Computed values

| formula | space group | case | theory | remark | result |
|---|---|---|---|---|---|
| low-cristobalite SiO<sub>2</sub> (101) facet terminated by single silanols at 4.9/nm² | - | surface O atom (bonded to Si, and to Cu of the adsorbate; 0.2 Å below the adsorbate-free surface's top heavy atom) beside the adsorbed product of the step O-H* + Cu(acac)2 → O-Cu(acac)* + Hacac, 0.61 nm⁻² coverage | HSE06 ΔSCF on r²SCAN+rVV10 geometries | its lab check passed, but had no case like this; the product may have lower forms | O 1s BE (vs. E<sub>vac</sub> of the adsorbate-free surface, one-point calibration to experiment) 536.13 eV; O 1s BE shift from the substrate signal -1.82 eV |
| bare Ag(111) | - | ordered monolayer of the phosphonic acid C12H24F3O3P (R-PO(OH)2 → RPO3H* + ½ H2, R = 12,12,12-trifluorododecyl), 4.63 molecules per nm², 1 per cell | BEEF-vdW on rev-vdW-DF2 geometries | not checked against measurements | average reaction energy per adsorbate (uncoated surface and gas as reference, negative = favourable) -1.35 eV; substrate workfunction (WF) before SAM deposition 4.65 eV |
| an α-In2Se3-type monolayer of Al2Se2Te (Se-Al-Se-Al-Te from the bottom) | - | the polar form is the one with its fourfold metal below, uniform polarization reversal at fixed lattice, starting with the fourfold metal below and sixfold above, s is the path length over all atoms | r²SCAN+rVV10 | not checked against measurements | height of the central anion layer above the metals' mean position at s = 0.34 Å 0.38 Å; height of the central anion layer above the metals' mean position at s = 0.69 Å 0.35 Å; height of the central anion layer above the metals' mean position at s = 1.03 Å 0.31 Å; height of the central anion layer above the metals' mean position at s = 1.38 Å 0.25 Å; height of the central anion layer above the metals' mean position at s = 1.84 Å 0.15 Å; height of the central anion layer above the metals' mean position at s = 2.17 Å 0.07 Å |
| amorphous indium-gallium oxide (1:5 In:Ga) | - | O atom (bonded to 2 In and 1 Ga; 2.80 Å from the defect) at an O vacancy holding one H (charge -1; as H on metal; the missing O was bonded to 1 In and 2 Ga; nearest metals Ga at 1.3 Å, Ga at 1.8 Å, In at 2.4 Å, Ga at 3.1 Å and Ga at 3.6 Å) | DFT-r2SCAN | not checked against measurements; a learned potential made the glass; the structure isn't a minimum in HSE06; it may ionize in a larger cell; metals trap two of the electrons, and in HSE06 such forms are almost never as stable as charge +1; without the cell's charged background, about 0.2 eV higher per unit of positive charge; with the core hole its sign may differ | O 1s BE shift (initial state only) vs. mean O BE of the defect-free film -0.59 eV; O 1s BE shift (initial state only, same atom, defective minus pristine) -0.15 eV |
| clean GaAs(111)B-2×2 | - | neutral Se atom on As's site, 1.66 nm² cell | r²SCAN+rVV10 | includes a rearrangement of the surface | mean length of the Se atom's bonds to the host (in the top atomic layer (a site that bears an adatom)) 2.51 Å |
| zinc-blende gallium(III) phosphide | - | Pt<sub>Ga</sub>, charge +1, spin 1, about Cs symmetry, nucleus: P with 4 Ga at 2.36 Å, 5.95 Å from the atom with the most spin, mean of 2 alike | r²SCAN on HSE06 geometries | the ground state is unsure; the isotropic part lacks core polarization | ³¹P Fermi contact hyperfine constant 27.1 MHz; anisotropic part of the ³¹P hyperfine tensor, (A∥ − a<sub>iso</sub>)/2 5.21 MHz |
| isolated Mn adatom on Rh(110) | - | - | r²SCAN+rVV10 | this method missed its lab check on metal adatoms; the slab's magnetism may be an artefact | E<sub>ads</sub> (vs. isolated atom, negative = bound) -4.213 eV |
| (10-10)-oriented β-Si<sub>3</sub>N<sub>4</sub> with surface concentrations of 4.5 × 10¹⁴ NH<sub>2</sub>/cm² and 4.5 × 10¹⁴ NH/cm² | - | Si atom (bonded to 4 Cl, and to 2 N of the surface) of intact adsorbed SiCl4, 0.76 nm⁻² coverage | r²SCAN on r²SCAN+rVV10 geometries | - | Bader charge on Si in the ground state 2.90 e; final-state Bader charge of Si, including the core-hole charge 2.23 e; adsorbate's uptake of Bader electrons in response to core ionisation (overstates the charge transfer) 0.46 |
| IGZO | No. 160 | Ba<sub>In</sub>, ordered host, defect charge -1, defect density 1E20/cm³, carrier scattering of phonons omitted, direction-averaged | r²SCAN + T-matrix and Boltzmann transport | this method missed its lab check on dopants that give free carriers; the defect's scattering is probably a little low; the real, disordered material conducts heat much less well | κ<sub>lat</sub> at 300 K with boundary scattering (L = 20 nm) 5.11 W/(m K); κ<sub>lat</sub> at 300 K with boundary scattering (L = 100 nm) 8.61 W/(m K); κ<sub>lat</sub> at 300 K with boundary scattering (L = 1000 nm) 13.8 W/(m K) |
| hydroxylated m-ZrO<sub>2</sub>(-111) at a bridging OH coverage of 4.5 nm⁻² | - | Zr atom (in C5H5Zr; bonded to 5 C, and to 3 O of the surface) of the adsorbed product of the step O-H* + (O)2Zr(C5H5)(NMe2)* → (O)3Zr(C5H5)* + HNMe2 (earlier: ZrCp(NMe2)3 binds at O-H and loses NMe2 as HNMe2, then the grafted group loses NMe2 as HNMe2 to another O-H), 0.75 nm⁻² coverage | r²SCAN+rVV10 | the product may have lower forms | minimum Zr–C bond length 2.54 Å; longest Zr–C bond length 2.60 Å; d<sub>min</sub>(Zr_ads–O_surf) 1.90 Å; maximum bond length r<sub>max</sub>(Zr–O_surf) 2.06 Å; vertical offset Δz from the highest non-H atom of the pre-adsorption surface 0.8 Å |
| clean (10-10) surface of wurtzite ZnO | - | S atom (in C2H5S; bonded to C, and to Zn of the surface; accepting an H bond from O) of reacted EtSH (split into C2H5S (on Zn) and H (on O)), 0.75 nm⁻² coverage | r²SCAN ΔSCF on r²SCAN+rVV10 geometries | not checked against measurements; other products may be lower | ΔE<sub>B</sub>(S 2p3/2) relative to S bound to H and C in C₂H₅SH(g) -2.52 eV; initial-state part of the S 2p3/2 shift (relative to S bonded to H and C in gaseous EtSH) -0.41 eV; final-state (screening) part of the S 2p3/2 shift (relative to S bonded to H and C in gaseous EtSH) -2.11 eV |
| pristine In<sub>0.5</sub>Ga<sub>0.5</sub>As (110) facet | - | surface Ga atom (bonded to 2 As, and to 2 F of the adsorbate; 0.2 Å below the adsorbate-free surface's top heavy atom) beside reacted ClF3 (split into Cl (on As and In), F (on Ga), F (on In) and F (on Ga and In)), 0.69 nm⁻² coverage | PBEsol ΔSCF on r²SCAN+rVV10 geometries | its lab check passed, but had no case like this; the alloy is an ordered stand-in; its calibration, in a metal, may not carry over; other products may be lower | Ga 2p3/2 BE (vs. E<sub>vac</sub> of the adsorbate-free surface, one-point calibration to experiment) 1121.62 eV |